{"formula": "AuCo4In3", "sg": "P-6m2", "case": "at 5 GPa", "xc": "PBE", "density of states within about 0.2 eV of the Fermi level [states/eV per atom]": 0.971, "spin polarisation near the Fermi level [%]": -63.20, "largest spin moment on one atom [μB]": 1.841}
{"formula": "SnGe6Pb", "sg": "P3m1", "xc": "PW91", "density of states within about 0.2 eV of the Fermi level [states/eV per atom]": 0.113}